NbPt₃ intermetallic (Pm-3m) was studied in r2SCAN, where its average energy of the filled Pt d states equals -4.40 eV.
Within r2SCAN, MnP-type platinum silicide is found to have an average energy of the filled Pt d states of -5.14 eV.